DFT results

formula, symmetry, case, method, remark, result, lab value
LaBi2AlO6, R3, "neutral Bi-site vacancy (V_Bi) (site 1 of 2), 30-atom supercell, referenced to the pure elements", HSE06, doubtful: it includes the strain energy of another functional's geometry, formation energy E_f 5.04 eV, -
Mg3Pd4In2, P-3m1, "neutral In-site vacancy (V_In), 36 atoms per supercell", r²SCAN, -, density of electronic states g(E) within roughly 0.4 eV on either side of the Fermi level 0.344 states/eV per atom, -
Mg4Pd9AuP4, Cm, closely spaced dopants, optPBE-vdW, -, density of electronic states g(E) within roughly 0.4 eV on either side of the Fermi level 0.256 states/eV per atom, -
ordered CdS0.25Se0.75, Amm2, -, HSE12, -, computed widest gap in the density of states around E_F 1.880 eV; computed HOMO-LUMO energy gap ΔE_HL 1.880 eV, -
CsK2Br3, Immm, -, PET-OMat-S (machine-learned potential), -, atomic volume 42.2 A^3/atom, -
CuZnOS(11-20) surface, P3m1, thickness t = 5.0 Å, LDA, -, computed VBM–CBM gap 0.00 eV, -
SnSb2Te4, R-3m, "substitutional Li impurity at the Sn site (Li_Sn), 1 of 4 replaced", rVV10, -, energy of substitution -0.76 eV, -
Ga4Al3N3P4, Cm, "S substituting for N (next to 4 Al), 1 in 9", PBEsol+D3(BJ), doubtful: it includes the strain energy of another functional's geometry, energy of substitution -0.12 eV, -
Pd8ZnIn2(1 1 0) surface, C2/m, thickness t = 3.9 Å, WC, -, work function Φ 4.54 eV, -
ScPd7Ge2, -, "(100) film, about 8 Å thick (on the ordered crystal's own axes)", PBEsol, -, computed VBM–CBM gap 0.00 eV, -
Pb2SO5, C2/m, -, HSE06, doubtful: it includes the strain energy of another functional's geometry, ΔE_f -1.47 eV/atom, formation enthalpy = -1182 kJ/mol (298 K)
BaCu3InS4, Ama2, "Sb substituting for S (site 1 of 3), 1 in 16", r²SCAN, doubtful: the result may have an error that comes from the set-up or the analysis, "doped-site bond distance d_avg, averaged over the 3 nearest neighbours 2.567 Å", -
NiAs-type MgSe, P63/mmc, -, r2SCAN-L, -, computed widest gap in the density of states around E_F 2.938 eV; computed HOMO-LUMO energy gap ΔE_HL 2.938 eV, "MgSe (zincblende, F-43m): band gap = 4.0 eV"
Mg4CuGa, I422, "Cd substituting for Mg, 1 in 16", TM, -, density of electronic states g(E) within roughly 0.4 eV on either side of the Fermi level 0.376 states/eV per atom, -
Cd6SSe5, P31m, "neutral S-on-Se antisite (S_Se) (site 1 of 2), 36 atoms per supercell", PBEsol, -, computed widest gap in the density of states around E_F 0.625 eV; computed HOMO-LUMO energy gap ΔE_HL 0.625 eV, -
IrNiCuAl, -, "(110)-cut slab, with a thickness of about 8 Å", HSE06, -, computed VBM–CBM gap 0.00 eV, -
NbZnGa, P4/nmm, -, rMS-RPBEl, doubtful: it includes the strain energy of another functional's geometry, ΔE_f -0.24 eV/atom, -
CrTeBr, P-1, -, HISS, -, hole eff. mass (directional harmonic avg.) 0.521 mₑ; maximum local spin moment 3.537 μ_B, -
In2Al3GaTe5Se, Cm, -, rev-vdW-DF2, -, electron band mass 0.19 mₑ, -
Ni4Zn(1 1 0) surface, I4/m, thickness t = 7.8 Å, r²SCAN, -, computed VBM–CBM gap 0.00 eV, -
Be17Zr2, R-3m, -, vdW-DF3-opt1, -, density of electronic states g(E) within roughly 0.4 eV on either side of the Fermi level 0.164 states/eV per atom, -
Y2RuNi3P4, P-4m2, "neutral P-site vacancy (V_P) (site 1 of 3), 30 atoms per supercell", rev-vdW-DF2, -, density of electronic states g(E) within roughly 0.4 eV on either side of the Fermi level 0.517 states/eV per atom, -
In2AsSb, Pmc21, "(110) surface, 15.4 Å film", HSE06, -, E_vac − E_CBM 4.11 eV, -
Au3In2Bi2, C2/m, -, r2SCAN+D3(BJ)+SOC, doubtful: it includes the strain energy of another functional's geometry, ΔE_f -0.03 eV/atom, -